DFT results

Calculations on the Mg–Cl complex (Mg_Zr–Cl_O) in monoclinic zirconium dioxide (P21/c) (charge 0, spin 1/2, on the O site with 3 Zr at a mean 2.09 Å, about C1 symmetry, nucleus: Zr with 6 O at 2.05 to 2.25 Å and 1 Cl at 2.67 Å, 5.1 Å from the atom with the most spin) with PBEsol on HSE06 geometries (remark: this charge is never the stable one; the isotropic part lacks core polarization) yield a ⁹¹Zr anisotropic hyperfine coupling constant b (A∥ = a + 2b) of -1.97 MHz.
Calculations on Al on Hf's site next to F on O's site in HfZrO4 (Pc) (polar orthorhombic phase, Hf and Zr in alternate (001) planes, charge -1, spin 1/2, on the O site with 2 Hf and 1 Zr at a mean 2.11 Å, about C1 symmetry, nucleus: Zr with 7 O at 2.04 to 2.30 Å, 3.55 Å from the atom with the most spin) with r2SCAN on HSE06 geometries (remark: hardly checked against measurements for such a metal; the orbital term is left out, and may be large; the isotropic part lacks core polarization; in a test radical the isotropic part was over 25% off the all-electron value) yield a ⁹¹Zr anisotropic hyperfine coupling constant b (A∥ = a + 2b) of 0.55 MHz.